Simulation summary

Se3Ta2 (No. 11), XPS Ta 4f signal, reference: tantalum, in space group 229
functional: r2SCAN meta-GGA
core-level binding energy referenced to the Fermi level: 23.07 eV
BE shift: 1.47 eV
initial-state component of the XPS chemical shift: 1.57 eV
final-state screening contribution to the chemical shift: -0.09 eV

M2-phase vanadium dioxide, XPS O 1s signal, reference: IrO2, in space group 136
functional: r2SCAN meta-GGA
core-level binding energy referenced to the Fermi level: 528.87 eV
BE shift: -1.13 eV
initial-state component of the XPS chemical shift: -1.42 eV
final-state screening contribution to the chemical shift: 0.29 eV

B2 CoTi (No. 221), XPS Co 2p signal, reference: CoTe2, in space group 164
functional: r2SCAN meta-GGA
core-level binding energy referenced to the Fermi level: 778.74 eV
BE shift: 0.68 eV
initial-state component of the XPS chemical shift: 0.91 eV
final-state screening contribution to the chemical shift: -0.23 eV

N4NbTi3 (No. 221), XPS Ti 2p signal, reference: titanium, in space group 194
functional: r2SCAN meta-GGA
core-level binding energy referenced to the Fermi level: 454.75 eV
BE shift: 0.95 eV
initial-state component of the XPS chemical shift: 1.15 eV
final-state screening contribution to the chemical shift: -0.20 eV

Al2Au8Sn (No. 12), XPS Sn 3d signal, reference: white tin, in space group 141
functional: r2SCAN meta-GGA
core-level binding energy referenced to the Fermi level: 485.27 eV
BE shift: 0.37 eV
initial-state component of the XPS chemical shift: 0.29 eV
final-state screening contribution to the chemical shift: 0.08 eV

orthorhombic CoMnSi, XPS Co 2p signal, reference: CoTe2, in space group 164
functional: r2SCAN meta-GGA
core-level binding energy referenced to the Fermi level: 778.50 eV
BE shift: 0.44 eV
initial-state component of the XPS chemical shift: 0.54 eV
final-state screening contribution to the chemical shift: -0.10 eV

CrS8W3 (No. 187), XPS Cr 2p signal, reference: chromium, in space group 229
functional: r2SCAN meta-GGA
core-level binding energy referenced to the Fermi level: 574.11 eV
BE shift: -0.15 eV
initial-state component of the XPS chemical shift: 0.01 eV
final-state screening contribution to the chemical shift: -0.15 eV

Heusler FeRu2Si, XPS Ru 3d signal, reference: ruthenium, in space group 194
functional: r2SCAN meta-GGA
core-level binding energy referenced to the Fermi level: 279.47 eV
BE shift: -0.53 eV
initial-state component of the XPS chemical shift: -0.70 eV
final-state screening contribution to the chemical shift: 0.18 eV

P2Rh2Sr (No. 139), XPS P 2p signal, reference: CoP, in space group 62
functional: r2SCAN meta-GGA
core-level binding energy referenced to the Fermi level: 129.10 eV
BE shift: -0.40 eV
initial-state component of the XPS chemical shift: -0.34 eV
final-state screening contribution to the chemical shift: -0.06 eV

ZrTe3 (zirconium tritelluride) (No. 11), XPS Te 3d signal, reference: NiTe2, in space group 164
functional: r2SCAN meta-GGA
core-level binding energy referenced to the Fermi level: 572.09 eV
BE shift: -0.53 eV
initial-state component of the XPS chemical shift: -0.89 eV
final-state screening contribution to the chemical shift: 0.36 eV

CaRu2Si4Sr (No. 6), XPS Ru 3d signal, reference: ruthenium, in space group 194
functional: r2SCAN meta-GGA
core-level binding energy referenced to the Fermi level: 279.32 eV
BE shift: -0.68 eV
initial-state component of the XPS chemical shift: -0.94 eV
final-state screening contribution to the chemical shift: 0.26 eV

AsGaLa2 (No. 63), XPS Ga 2p signal, reference: gallium, in space group 64
functional: r2SCAN meta-GGA
core-level binding energy referenced to the Fermi level: 1115.32 eV
BE shift: -1.08 eV
initial-state component of the XPS chemical shift: -0.99 eV
final-state screening contribution to the chemical shift: -0.09 eV

Co3Ta (No. 166), XPS Ta 4f signal, reference: tantalum, in space group 229
functional: r2SCAN meta-GGA
core-level binding energy referenced to the Fermi level: 22.50 eV
BE shift: 0.90 eV
initial-state component of the XPS chemical shift: 0.67 eV
final-state screening contribution to the chemical shift: 0.22 eV

Al7Au3Lu (No. 167), XPS Au 4f7/2 signal
functional: HSE06 hybrid DFT
core-level binding energy referenced to the Fermi level: 84.72 eV

FeZr2 (No. 140), XPS Fe 2p signal, reference: LaFePO, in space group 129
functional: r2SCAN meta-GGA
core-level binding energy referenced to the Fermi level: 706.95 eV
BE shift: 0.15 eV
initial-state component of the XPS chemical shift: 0.24 eV
final-state screening contribution to the chemical shift: -0.09 eV

Pd2B (Pnnm), B 1s core level, reference: ZrB2, in space group 191
functional: r2SCAN meta-GGA
core-level binding energy referenced to the Fermi level: 188.20 eV
BE shift: 0.30 eV
initial-state component of the XPS chemical shift: 0.72 eV
final-state screening contribution to the chemical shift: -0.42 eV